First-principles data

CoPd4Ni2Cu (#99), -1% biaxial strain in the (001) plane by PBEsol (remark: doubtful: the k-mesh, or the interpolation on it, may be too coarse) -> net magnetic moment μ 0.57 Bohr magnetons per atom
PtCo2PdNi4 (#47), +1% uniaxial strain along [100] by PBEsol -> net magnetic moment μ 0.89 Bohr magnetons per atom
Fe3Ir4Si (#139) by r²SCAN (remark: not the ground state; doubtful: it relaxed to a cell whose proportions differ from the given one's by over 8%) -> net magnetic moment μ 1.54 Bohr magnetons per atom
LaMn2Si2N (#65) by r2SCAN-L -> net magnetic moment μ 0.00 Bohr magnetons per atom
CrTa2Se4 (#12), on the lattice of HfTa2Se4 by PBEsol -> net magnetic moment μ 0.53 Bohr magnetons per atom
UPtGa5 (P4/mmm) by PBEsol+SOC (remark: not the ground state; doubtful) -> net magnetic moment μ 0.09 Bohr magnetons per atom
C32H22CuN8O4S4 (#1), at 4 GPa by rVV10+SOC (remark: doubtful) -> net magnetic moment μ 0.00 Bohr magnetons per atom
Ca2FeO3Br (P4/nmm) by PBEsol+SOC (remark: not the ground state) -> net magnetic moment μ 0.61 Bohr magnetons per atom
ScHf2Fe9 (R-3m) by PBEsol -> net magnetic moment μ 1.07 Bohr magnetons per atom
CuCoRhF6 (#149), spins parallel by TM -> net magnetic moment μ 0.33 Bohr magnetons per atom
LaCoZn3 (#221), at 5 GPa by r²SCAN -> net magnetic moment μ 0.16 Bohr magnetons per atom
B2 MnRh by HSE06 -> net magnetic moment μ 2.35 Bohr magnetons per atom
VTe (Cmcm) by PBEsol+U -> net magnetic moment μ 0.00 Bohr magnetons per atom
Sm2O2Se (#164) by EV93 -> net magnetic moment μ 2.00 Bohr magnetons per atom
Ba2PrRuO6 (#123), +3% uniaxial strain along [100] by HLE17 (remark: doubtful) -> net magnetic moment μ 0.13 Bohr magnetons per atom
AgCu2MnSe4 (P1) by PBEsol -> net magnetic moment μ 0.26 Bohr magnetons per atom
Ta3Co7RuAl (#156) by HSE06 -> net magnetic moment μ 1.20 Bohr magnetons per atom
LaFeO3 (lanthanum ferrite) (#167), spins 90° spiral by LDA -> net magnetic moment μ 0.00 Bohr magnetons per atom [expt.: LaFeO3 (orthorhombic perovskite, Pnma): saturation moment per atom 0.0088 μB (single crystal, in a saturating field, weak ferromagnetic moment of canted antiferromagnet)]
CaMn2O5 (Pmmn) by PBEsol+SOC -> net magnetic moment μ 0.00 Bohr magnetons per atom
hexagonal perovskite cesium vanadium trichloride by PBEsol+SOC -> net magnetic moment μ 0.60 Bohr magnetons per atom
La2Ni3MnGa4 (#115) by r²SCAN -> net magnetic moment μ 0.33 Bohr magnetons per atom
Ru3Si (#225) by r²SCAN -> net magnetic moment μ 0.78 Bohr magnetons per atom
MnAu6Li (#12) by WC -> net magnetic moment μ 0.55 Bohr magnetons per atom
double perovskite Ca2CoTeO6, spins ferromagnetic by PBEsol -> net magnetic moment μ 0.30 Bohr magnetons per atom